DFT results

## CCHCHCCCH$_{2}$CH$_{2}$CO_ads on ruthenium (0001)
rev-vdW-DF2 results
net atoms-in-molecules (AIM) charge of the adsorbate: -1.52 e
ΔΦ upon adsorption (1 adsorbate per 1.02 nm²): -0.97 eV
wavenumber of the stiffest harmonic adsorbate mode: 3060 1/cm